Computed values

amorphous oxide of Ga and Zn in the atomic ratio 5:1, Ga atom (neighbours O at 1.87, 1.93, 1.98 and 2.10 Å; H at 1.54 Å; nearest metal Ga at 2.89 Å; 1.54 Å from the defect) at an O vacancy holding one H (charge -1; as H on metal; the missing O was bonded to 3 Ga; nearest metals Ga at 1.6 Å, Ga at 1.7 Å, Ga at 2.2 Å, Ga at 3.2 Å and Ga at 3.3 Å) | DFT-r2SCAN (remark: such values missed their lab check; a learned potential made the glass; metals trap two of the electrons) | ⁷¹Ga QCC (C_Q): -26.3 MHz | quadrupole asymmetry parameter η: 0.30
amorphous oxide of In and Ga in the atomic ratio 1:2, Ga atom (bonded to 4 O; 3.52 Å from the defect) at an O vacancy holding two H (charge +2; as one H on metal and a hydroxyl; the missing O was bonded to 2 Ga; nearest metals Ga at 1.8 Å, Ga at 2.0 Å, Ga at 2.7 Å, In at 3.3 Å and In at 3.5 Å) | HSE06 on r²SCAN geometries (remark: such values missed their lab check; a learned potential made the glass) | ⁷¹Ga QCC (C_Q): 19.6 MHz
low-density amorphous InGaZnO4 (5.24 g/cm³), Ga atom (bonded to 4 O; 3.28 Å from the defect) at an O vacancy holding one H (charge -1; as H on metal; the missing O was bonded to 1 In, 1 Ga and 1 Zn; nearest metals Ga at 1.5 Å, Zn at 1.7 Å, In at 2.3 Å, Zn at 3.0 Å and Zn at 3.3 Å) | HSE06 on r²SCAN geometries (remark: such values missed their lab check; a learned potential made the glass; it may ionize in a larger cell; metals trap two of the electrons, and in HSE06 such forms are almost never as stable as charge +1; the sign means little, as η is near 1) | ⁷¹Ga QCC (C_Q): 10.9 MHz
amorphous oxide of In and Ga in the atomic ratio 1:1, Ga atom (bonded to 5 O; to 4 O without the defect; 3.98 Å from the defect) at an O vacancy (charge +2; the missing O was bonded to 1 In and 2 Ga; nearest metals In at 2.2 Å, Ga at 2.4 Å, Ga at 2.8 Å, In at 2.9 Å and In at 3.4 Å) | DFT-r2SCAN (remark: such values missed their lab check; a learned potential made the glass; includes a lasting rearrangement of the glass) | ⁷¹Ga QCC (C_Q): -19.2 MHz | quadrupole asymmetry parameter η: 0.79
amorphous indium gallium zinc oxide with an atomic ratio of In:Ga:Zn = 1:3:6, Ga atom (bonded to 4 O; to 5 O without the defect; 3.36 Å from the defect) at interstitial H (charge -1; as a hydroxyl; nearest metals Zn at 2.5 Å, Zn at 2.6 Å, In at 2.7 Å, In at 2.8 Å and In at 3.1 Å) | DFT-r2SCAN (remark: such values missed their lab check; a learned potential made the glass; metals trap two of the electrons, and in HSE06 such forms are almost never as stable as charge +1) | ⁷¹Ga QCC (C_Q): -15.0 MHz | quadrupole asymmetry parameter η: 0.83
amorphous indium gallium zinc oxide with an atomic ratio of In:Ga:Zn = 1:4:1, Ga atom (bonded to 5 O; 3.29 Å from the defect) at interstitial H (charge -1; as H on metal; nearest metals In at 1.8 Å, In at 3.0 Å, Ga at 3.1 Å, Ga at 3.2 Å and Ga at 3.2 Å) | HSE06 on r²SCAN geometries (remark: such values missed their lab check; a learned potential made the glass; usually not the lowest form at this charge; includes a lasting rearrangement of the glass) | ⁷¹Ga QCC (C_Q): -9.7 MHz
amorphous oxide of Ga and Zn in the atomic ratio 2:1, Ga atom (bonded to 4 O; 3.47 Å from the defect) at interstitial H (charge -1; as a hydroxyl; nearest metals Ga at 2.4 Å, Ga at 2.5 Å, Ga at 2.6 Å, Ga at 2.8 Å and Zn at 3.0 Å) | LAK on r²SCAN geometries (remark: such values missed their lab check; a learned potential made the glass; metals trap two of the electrons; includes a lasting rearrangement of the glass) | ⁷¹Ga QCC (C_Q): 14.0 MHz
amorphous oxide of In and Ga in the atomic ratio 1:5, Ga atom (neighbours O at 1.86, 1.89 and 1.90 Å; H at 1.54 Å; nearest metal Ga at 3.09 Å; 1.54 Å from the defect) at an O vacancy holding one H (charge -1; as H on metal; the missing O was bonded to 3 Ga; nearest metals Ga at 1.7 Å, Ga at 1.8 Å, Ga at 2.2 Å, In at 3.2 Å and Ga at 3.4 Å) | LAK on r²SCAN geometries (remark: such values missed their lab check; a learned potential made the glass; metals trap two of the electrons, and in HSE06 such forms are almost never as stable as charge +1) | ⁷¹Ga QCC (C_Q): -15.4 MHz | quadrupole asymmetry parameter η: 0.88
amorphous indium gallium zinc oxide with an atomic ratio of In:Ga:Zn = 2:3:1, Ga atom (bonded to 4 O at 1.81 to 1.87 Å) (the 3rd highest in coupling of 3 such), defect-free, quenched sample 7 | HSE06 on r²SCAN geometries (remark: such values missed their lab check; a learned potential made the glass; the sign means little, as η is near 1) | ⁷¹Ga QCC (C_Q): -11.3 MHz
amorphous indium gallium zinc oxide with an atomic ratio of In:Ga:Zn = 3:2:1, Ga atom (with a share of the trapped electrons; neighbours O at 1.88, 1.90 and 1.94 Å; H at 1.96 Å; nearest metal In at 2.74 Å; 1.61 Å from the defect) at an O vacancy holding one H (charge -1; as H on metal; the missing O was bonded to 2 In and 2 Ga; nearest metals Ga at 1.6 Å, In at 2.1 Å, Ga at 2.2 Å, In at 2.8 Å and Zn at 3.4 Å) | DFT-r2SCAN (remark: such values missed their lab check; a learned potential made the glass; it may ionize in a larger cell; metals trap two of the electrons, and in HSE06 such forms are almost never as stable as charge +1; the sign means little, as η is near 1) | ⁷¹Ga QCC (C_Q): -20.8 MHz | quadrupole asymmetry parameter η: 0.90
amorphous indium gallium zinc oxide with an atomic ratio of In:Ga:Zn = 1:3:2, Ga atom (bonded to 4 O at 1.83 to 1.86 Å), defect-free, quenched sample 6 | HSE06 on r²SCAN geometries (remark: such values missed their lab check; a learned potential made the glass) | ⁷¹Ga QCC (C_Q): 7.1 MHz
amorphous Ga2O3, Ga atom (bonded to 4 O; 2.70 Å from the defect) at interstitial H (charge -1; as a hydroxyl; nearest metals Ga at 2.5 Å, Ga at 2.5 Å, Ga at 2.7 Å, Ga at 3.2 Å and Ga at 3.2 Å) | HSE06 on r²SCAN geometries (remark: such values missed their lab check; a learned potential made the glass; metals trap two of the electrons) | ⁷¹Ga QCC (C_Q): 19.4 MHz